Calculated properties

- HfO<sub>2</sub> (amorphous, 6.7 surface OH per nm²), Si atom (bonded to 2 C and 2 Cl, and to O of the surface) of intact adsorbed SiMe2Cl2, at a coverage of 0.84/nm²: HSE06 ΔSCF on r2SCAN+rVV10 geometries (remark: its lab check passed, but had no case like this; one small patch, and a learned potential made the glass; at best metastable, as a reacted form is lower; a bond of the surface opens) Si 2p3/2 core ionization energy (relative to the vacuum level of the surface with no adsorbate, calibrated using one experimental peak) 106.48 eV
- clean (100) surface of silicon with p(2×2) ordering of buckled dimers, surface Si atom (bonded to 3 Si, and to Si of the adsorbate; 0.4 Å below the adsorbate-free surface's top heavy atom) beside reacted SiH2(NEt2)2 (split into C4H12NSi (on Si) and C4H10N (on Si)), at a coverage of 0.42/nm²: PBEsol ΔSCF on r2SCAN+rVV10 geometries (remark: its lab check passed, but had no case like this; other products may be lower) Si 2p3/2 core ionization energy (relative to the vacuum level of the surface with no adsorbate, calibrated using one experimental peak) 104.46 eV, Si 2p3/2 BE shift from the substrate signal 0.12 eV
- clean β-Si<sub>3</sub>N<sub>4</sub>(0001) slab, surface Si atom (bonded to 3 N, and to C of the adsorbate; 0.3 Å below the adsorbate-free surface's top heavy atom) beside intact adsorbed SiMe4, at a coverage of 0.67/nm²: PBEsol ΔSCF on r2SCAN+rVV10 geometries (remark: its lab check passed, but had no case like this; the surface is metastable, as it has a lower form; at best metastable, as a reacted form is lower) Si 2p3/2 core ionization energy (relative to the vacuum level of the surface with no adsorbate, calibrated using one experimental peak) 106.75 eV, Si 2p3/2 BE shift from the substrate signal 0.02 eV
- uncovered (100) face of Si<sub>0.5</sub>Ge<sub>0.5</sub>, reconstructed into asymmetric dimers with primitive (2×2) periodicity, surface Si atom (bonded to Si and 2 Ge, and to P of the adsorbate; 0.7 Å below the adsorbate-free surface's top heavy atom) beside intact adsorbed PH3, at a coverage of 0.82/nm²: HSE06 ΔSCF on r2SCAN+rVV10 geometries (remark: its lab check passed, but had no case like this; one random arrangement of the alloy) Si 2p3/2 core ionization energy (relative to the vacuum level of the surface with no adsorbate, calibrated using one experimental peak) 104.69 eV, Si 2p3/2 BE shift from the substrate signal 0.46 eV
- (111) surface of TiN with a full NH overlayer where the next nitrogen layer would lie, Si atom (in Cl3Si; bonded to 3 Cl, and to N of the surface) of the adsorbed product of the step N-H* + SiCl4 → N-SiCl3* + HCl, at a coverage of 1.08/nm²: r2SCAN ΔSCF on r2SCAN+rVV10 geometries (remark: its lab check passed, but had no case like this; an idealized termination; the product may have lower forms) BE(Si 2p3/2) relative to the Fermi edge with single-line experimental calibration 102.95 eV